DFT results

VCr2InB4 in Pmmm, No. 47 by DFT-PBEsol => volume 9 Å³/atom
Ni7AlGe2 in I4/mmm by DFT-PBEsol => volume 12 Å³/atom